| formula | space group | system | method | result |
|---|---|---|---|---|
| monoclinic YTiO₃F | C2/m, No. 12 | temp. 300 K | DFT-r2SCAN | median velocity of phonons carrying heat along the worst-conducting direction 1.7 km/s; median lifetime of the phonons responsible for heat conduction along the hardest heat-flow direction 13 ps |
| TlC3H2S | P-1 | - | DFT-r2SCAN | hole–LO-phonon Fröhlich coupling αh 3.82; Eb (hole polaron) 58 meV; average energy of the polar longitudinal-optic modes 14 meV |